Computed values

Q: What does DFT-PBEsol give for monoclinic Pt6Sr2Si in C2/m?
A: The volume is 18.2 Å³/atom.